1. elementary step cyclo[C(CH₃)CH₂CH₂CH₂CH₂]* → cyclo[C(CH₃)CH₂CH₂CH₂CH]* + H* on the Ir(100) surface: RPBE//rev-vdW-DF2 activation barrier relative to the adsorbed reactant 0.30 eV
2. CH₃CH(CH₃)OH* dissociation to CH₃CH(CH₃)O* and H* on the Mo(110) surface at a Cp precoverage of 2.3 nm⁻², supercell area of 1.75 nm²: rev-vdW-DF2 (remark: this method missed its lab check on clean surfaces' barriers) activation barrier relative to the adsorbed reactant 0.22 eV
3. cleavage of H₂O₂* to 2 OH* on Rh(111) at 1.9 EtCp nm⁻² precoverage, supercell area of 1.57 nm²: r2SCAN+rVV10//rev-vdW-DF2 (remark: the same calculation in rev-vdW-DF2 missed its lab check on clean surfaces' barriers; the slab's lower magnetic state isn't used; the top lies below the separated reactants or products) activation barrier relative to the adsorbed reactant -0.03 eV, reverse activation energy relative to the separately adsorbed products 3.17 eV